First-principles data

PBEsol on HSE06 geometries predicts that a Zr interstitial defect (Zr_i) in silicon (charge +1, spin 3/2, about Td symmetry, nucleus: Si with 4 Si at 2.35 to 2.36 Å, 6.1 Å from the atom with the most spin, mean of 24 alike) has an integrated spin magnetization in the atom's Voronoi volume of 0.014 electrons.